Ba5SiAt4 in I4/m; r2SCAN+rVV10; formation energy -1.27 eV per atom
Ni2PtZn in P4/mmm; r2SCAN meta-GGA; field gradient Vzz (Ni) -1.32 ×10²¹ V/m²; field gradient's asymmetry (Ni) 0.64; quadrupole coupling size (Ni) 5.18 MHz; highest NQR line (Ni) 2.76 MHz; field gradient Vzz (Zn) 2.50 ×10²¹ V/m²; field gradient's asymmetry (Zn) 0.00
Rb2MnSe3 in Cmcm; HSE06 hybrid DFT; theoretical band gap 0.00 eV
Li4Mg2PbSn in P-4m2; r2SCAN meta-GGA; nearest neighbours (Li–Li) 2.94 Å; nearest neighbours (Li–Mg) 2.94 Å; nearest neighbours (Mg–Sn) 2.94 Å; nearest neighbours (Li–Pb) 2.96 Å